[PBEsol] LiDySe2 (space group R-3m), (11-20) surface, 4.0 Å film: total magnetic moment per atom = 1.25 μB/atom
[PBEsol] WAlO4 (space group C2/m), Pb substituting for Al, 1 in 6 (remark: doubtful: two programs disagree under PBEsol): max. atomic spin moment m_s = 0.402 μB
[r²SCAN+D3(BJ)-ATM] indium orthotantalate(100) slab (space group #65), 6.8 Å film: ionization potential = 7.61 eV
[r²SCAN] Hg₅ZnTe₆ (space group #156), point defect Cd_{Hg} (site 3 of 5), 1 in 15: energy of substitution = -0.70 eV
[PBEsol] Fe2Ni (space group Pnma), (001) surface, 11.3 Å film: WF = 4.40 eV
[PBEsol] NaBaAgSnS₄ (space group #82), point defect As_{S}, 25% As: computed largest eigenvalue gap in the neighborhood of the Fermi level = 0.834 eV, computed E_LUMO − E_HOMO = 0.000 eV
[PBEsol] CdZnS2 (space group Pna21), (110) surface, 10.3 Å film: computed E_g (direct) = 1.656 eV
[PET-OMAD-S (machine-learned potential)] AgGeSiP₃ (space group #1): bulk modulus B = 85 GPa
[SevenNet-l3i5+D3(BJ) (machine-learned potential)] BaOsF₆ (space group #148): E_f = -2.64 eV atom⁻¹
[PBEsol] In₄Al₃As₆Sb (space group #8), point defect V_{As}⁰ (site 3 of 6), 42-atom cell, from the pure elements (remark: doubtful): formation energy E_f = 2.27 eV
[PBEsol] Ti₇Fe₆ (space group #166): volumetric mass density = 6.473 g/cm3, average nearest-neighbor distance = 2.482 angstrom, lattice parameter a = 4.807 angstrom, c lattice constant = 25.77 angstrom, mean nearest-neighbour (NN) distance of iron for a coordination number of 12 = 2.599 angstrom
[rev-vdW-DF2] Zr₃Ru₄Ga (space group #166), point defect Sn_{Ga}, 1 in 4: mean density of states in a window of roughly ±0.4 eV centred on E_F = 0.371 states/eV per atom
[PBEsol] Ag4TiSiTe6 (space group Cm): E_f = -0.11 eV atom⁻¹
[r²SCAN+SOC] Y3CuAl3Si2 (space group P-62m), (10-10) surface, 5.9 Å film: mean density of states in a window of roughly ±0.2 eV centred on E_F = 0.263 states/eV per atom
[PBEsol] TaMo₂S₆, point defect V_{S}⁰ (next to 2 Mo and 1 Ta) in a sheet, 27-atom cell (remark: doubtful): WF = 5.66 eV
[PBEsol] TiPdNiAu (space group #119): bulk modulus B = 200 GPa